- gas-phase reaction Si(OEt)4 + HF → SiF(OEt)3 + EtOH: r2SCAN-D4//PBE0-D3(BJ) (remark: not checked against measurements; the barrier from the reactants' complex may be much higher) one-step enthalpic barrier at 298 K, measured from the isolated reactants 38.0 kJ mol⁻¹
- gas-phase reaction Hf(NMe2)3(OtBu) → Hf(NMe2)3(OH) + Me2C=CH2: ωB97M(2)//PBE0-D3(BJ) (remark: not checked against measurements) Δ‡H at 298 K (one step) 257.1 kJ mol⁻¹
- gas-phase silylation WH2Cp2 + SiH4 → WH(SiH3)Cp2 + H2: PW6B95-D3(BJ)//ωB97X-D3(BJ) (remark: not checked against measurements) activation enthalpy ΔH‡ at 298 K for the singlet pathway from isolated reactants 188.7 kJ mol⁻¹
- the gas-phase reaction SiHMe3 + H2O → SiMe3(OH) + H2: CCSD(T)//PBE0-D3(BJ) (remark: not checked against measurements; the barrier from the reactants' complex may be much higher) one-step enthalpic barrier at 298 K, measured from the isolated reactants 163.0 kJ mol⁻¹
- the gas-phase reaction Mo(NtBu)2(OtBu)2 → Mo(NtBu)2(OH)(OtBu) + Me2C=CH2: ωB97M(2)//ωB97M-V (remark: not checked against measurements) Δ‡H at 298 K (one step) 232.1 kJ mol⁻¹
- the gas-phase reaction SiH4 + NH3 → SiH3(NH2) + H2: PBE0-D3(BJ) (remark: not checked against measurements; the barrier from the reactants' complex may be much higher) one-step enthalpic barrier at 298 K, measured from the isolated reactants 156.2 kJ mol⁻¹, activation entropy at 298 K and 1 bar for a single step, relative to separated reactants -125 J/(mol K)
- vapor-phase oxidative addition (OA) step Pt(CH3)2 + NH3 → PtH(CH3)2(NH2): ωB97M-V//ωB97X-D3(BJ) (remark: this method missed its lab check on activation energies) activation enthalpy ΔH‡ at 298 K for the singlet pathway from isolated reactants 67.1 kJ mol⁻¹
- gas-phase reaction Ir(allyl)(chd) + NH3 → Ir(NH2)(chd) + propene, chd: 1,3-cyclohexadiene: PBE0-D3(BJ) (remark: not checked against measurements; the barrier from the reactants' complex may be much higher) one-step enthalpic barrier at 298 K, measured from the isolated reactants 53.6 kJ mol⁻¹, activation entropy at 298 K and 1 bar for a single step, relative to separated reactants -154 J/(mol K)
- the gas-phase oxidative addition CuCl + CH3OH → CuH(CH3O)Cl: r2SCAN-D4//ωB97X-D3(BJ) (remark: the same calculation in ωB97M-V missed its lab check on activation energies) TS enthalpy relative to isolated reactants (triplet surface, T = 298 K) 188.4 kJ mol⁻¹
- the gas-phase oxidative addition Rh(acac) + SiH2Cl2 → Rh(SiH2Cl)(acac)Cl, acac: acetylacetonate: PBE0-D3(BJ)//ωB97X-D3(BJ) (remark: the same calculation in ωB97M-V missed its lab check on activation energies; a ground state's spin is unsure) TS enthalpy relative to isolated reactants (triplet surface, T = 298 K) -79.4 kJ mol⁻¹
- gas-phase oxidative insertion of Rh(Me-amd)(CO) into H2O to form RhH(Me-amd)(OH)(CO), Me-amd: N,N'-dimethylacetamidinate: r2SCAN-D4//ωB97X-D3(BJ) (remark: the same calculation in ωB97M-V missed its lab check on activation energies) activation enthalpy ΔH‡ at 298 K for the singlet pathway from isolated reactants -19.5 kJ mol⁻¹
- gas-phase reaction AlH2(MeCp) → AlH3 + cyclo[C(CH2)CHCHCHCH]: CCSD(T)//PBE0-D3(BJ) (remark: the same calculation in ωB97M-V missed its lab check on main-group barriers; the saddle lies below the separated products; a bond opens before this saddle, over an unknown barrier) one-step enthalpy of activation, 298 K 188.8 kJ mol⁻¹